Formula & Space group & Case & Functional & Ionization energy [eV] \\
\hline
ordered Ba0.25Sr0.75ZrO3 & #6 & (010) facet, outermost layer BaSrO2, subsurface O, from the bulk band edges & DFT-HSE06 & 4.75 \\
C2H6KN4O4P & Fdd2 & (010) surface, ending in H (out of NH) over NH (out of NH2), CO, O, H (out of NH2), NH, KP, N (out of NH) and NH2, from the bulk band edges & r²SCAN+rVV10 & 6.00 \\